DFT results

According to DFT (LDA), TaSiC2 (No. 156) has a density of states within about 0.4 eV of the Fermi level of 0.343 states/eV per atom. At the DFT-PBEsol level, a (11-20) slab of AlB2-type TiB2 (d_slab = 9.1 Å) shows a mean distance to the nearest neighbour of 1.925 Å, a distance between the film's outermost nuclei of 7.564 Å and a shortest distance between two atoms of 1.692 Å. According to DFT (LDA), a (010) slab of NbMo (No. 65) (d_slab = 13.6 Å) (remark: doubtful: it includes the strain energy of another functional's geometry) has a surface energy of 2.80 J/m2. According to optB88-vdW, Y4Sb2S3 (No. 187) (remark: doubtful: differences from other cells or methods may come from unequal k-meshes, smearings or other settings) has a bulk modulus of 64 GPa. According to DFT-PBEsol, a neutral Te(Cu) center in a sheet of CuTe (32-atom host supercell) has a work function of 4.59 eV. At the DFT-PBE level, Au substituting for Ag in AlAgCu2 (P2/m) (25% Au) shows a density of states within about 0.4 eV of the Fermi level of 0.285 states/eV per atom. At the DFT-PBEsol level, a Bi(Sn) center in SnZnSeTe (No. 160) (substitution level 1/7) (remark: doubtful) shows a lattice constant c of 20.39 Å and a change in volume per atom of -1.034 %. According to DFT-r2SCAN, a P(N) center in ScTaN2 (No. 194) (substitution level 1/16) has a substitution energy of 4.02 eV. According to DFT-PBEsol, a (010) slab of Ti2AlSi3 (No. 38) (d_slab = 3.6 Å) has a work function of 4.50 eV. According to DFT-PBEsol, a Sb(Se) center (next to 2 Ti and 1 Zr) in a sheet of ordered Zr0.5Ti0.5Se2 (substitution level 1/24) has a work function of 5.36 eV. According to GFN1-xTB (tight binding), GeC7 (No. 215) has an energy of mixing from C and Ge in the Fd-3m structure of 960.4 meV/atom. At the DFT-PBEsol level, W3Mo2 (I4/mmm) shows a volume of 15.5 Å³/atom. According to DFT-HSE06, ZrWO5 (No. 6) has a theoretical band gap of 1.98 eV. At the DFT-PBE level, a neutral Ge(Si) center in MoGeSi (No. 107) (27-atom supercell, referenced to the pure elements) shows a formation energy of 0.51 eV. According to DFT-PBEsol, a Se(As) center in NaMgAs (No. 129) (substitution level 1/8) (remark: doubtful: it includes the strain energy of another functional's geometry) has a substitution energy of -0.13 eV. At the r2SCAN+rVV10 level, a (11-20) slab of GeSi2 (No. 156) (hydrogen-terminated film, 3.9 Å thick) shows an electron affinity of 2.77 eV.